Calculated properties

CS<sub>14</sub> [R-3m], external pressure of 4.5 GPa | HSE06+D3 | calculated smallest valence-to-conduction band gap at the same k-point 3.302 eV
wurtzite indium(III) antimonide, biaxially strained by -4.5% in the (0001) plane | hybrid DFT (HSE06) | calculated smallest valence-to-conduction band gap at the same k-point 0.338 eV | total energy per atom referenced to zero strain 47.59 meV/atom | ⟨σ<sub>∥</sub>⟩ (tension positive) -5.102 GPa [measured: unstrained InSb (sphalerite, F-43m): band gap 0.17 eV (300 K, direct)]
KLiSnS2 [C2/m], at 1 GPa | DFT (r2SCAN) | calculated smallest valence-to-conduction band gap at the same k-point 2.075 eV
YInS2 [R3m] | hybrid DFT (HSE06) | calculated smallest valence-to-conduction band gap at the same k-point 2.637 eV